Simulation summary

non-crystalline In-Ga oxide of metal composition In:Ga = 2:1, In atom (bonded to 6 O; 3.78 Å from the defect) at an O vacancy (charge 0; the missing O was bonded to 1 In and 2 Ga; nearest metals Ga at 1.7 Å, Ga at 2.0 Å, In at 2.4 Å, In at 2.9 Å and Ga at 3.7 Å) by HSE06 on r²SCAN geometries (remark: such values missed their lab check, which had only other elements; a learned potential made the glass; it may ionize in a larger cell) → ¹¹⁵In NQCC (C_Q) 232 MHz
non-crystalline In-Zn oxide of metal composition In:Zn = 2:1, In atom (bonded to 5 O; 2.60 Å from the defect) at two interstitial H from a split H2 (charge 0; as one H on metal and a hydroxyl; the metals nearest to either H are Zn at 1.6 Å, Zn at 1.7 Å, In at 2.6 Å, Zn at 2.6 Å and In at 2.6 Å) by r²SCAN (remark: such values missed their lab check, which had only other elements; a learned potential made the glass) → ¹¹⁵In NQCC (C_Q) 381 MHz, EFG asymmetry parameter η 0.34
non-crystalline In-Zn oxide of metal composition In:Zn = 5:1, In atom (bonded to 5 O; 3.71 Å from the defect) at an O vacancy (charge 0; the missing O was bonded to 3 In and 1 Zn; nearest metals In at 2.0 Å, In at 2.2 Å, In at 2.5 Å, Zn at 3.3 Å and In at 3.5 Å) by LAK on r²SCAN geometries (remark: such values missed their lab check, which had only other elements; a learned potential made the glass; it may ionize in a larger cell; the sign means little, as η is near 1) → ¹¹⁵In NQCC (C_Q) 115 MHz